Simulation summary

Formula  Space group  Case  Functional  E_vac − E_CBM [eV]
InAl2P2As  I-4m2  (100) surface, 8.0 Å film  DFT (LDA)  4.38
SrZnAsF (100) surface  P4/nmm, tetragonal  film thickness 4.1 Å  DFT-PBEsol  3.19
RbCdGeAs2 (001) surface  P-1, triclinic  film thickness 12.2 Å  DFT-PBEsol  3.07
InGa2Sb3 (010) surface  Cmc21, orthorhombic  film thickness 11.4 Å  DFT-HSE06  3.98
ZrP2O6F2  -  ultrathin sheet  DFT-HSE06  3.07
YTaO4 (110) surface  I41md, tetragonal  film thickness 7.3 Å  DFT-r2SCAN  3.25
Cd4HgS4Se (010) surface  Imm2, orthorhombic  film thickness 4.2 Å  DFT-HSE06  3.61
CaBi2O4 (001) surface  C2/m, monoclinic  film thickness 6.1 Å  DFT-r2SCAN  3.02